{"compound": "Mg₂RhCuSb₂", "space_group": "#115", "method": "r2SCAN", "theoretical density [g/cm3]": 6.42, "energy relative to competing phases [meV/atom]": 1, "cohesive energy of the solid [eV atom⁻¹]": 3.44, "total DOS at the Fermi energy [per eV per atom]": 0.36}
{"compound": "CaAg₄PbBi₂Cr₁₆O₅₆", "space_group": "#79", "method": "r2SCAN", "formation energy from the elements [eV atom⁻¹]": -1.63}
{"compound": "MgNiCuSn", "space_group": "#216", "system": "(110) face", "method": "r2SCAN", "remark": "on (110), nearest to Ni", "ΔE‡_diss from H₂(g) (r²SCAN) [eV]": 0.19}
{"compound": "NaLiGe2N2", "space_group": "P63/mmc", "system": "face: (0 0 1)", "method": "a learned potential, on slabs that it relaxed and DFT didn't", "area-weighted surface energy of the Wulff shape (MLIP-relaxed slabs, no DFT relaxation) [J/m^2]": 0.87, "percentage area of the dominant form in the equilibrium habit, from slabs optimised with a machine-learned interatomic potential and not DFT [%]": 37, "flatness of the equilibrium crystal shape from slabs relaxed with a machine-learning potential rather than DFT": 1.05, "elongation of the Wulff construction from slabs optimized with a machine learning interatomic potential but not with DFT": 1, "ECS sphericity from MLFF-relaxed slabs without DFT relaxation": 0.92, "Wulff area fraction of {001} from slabs relaxed with a machine-learned potential and not with DFT [%]": 26}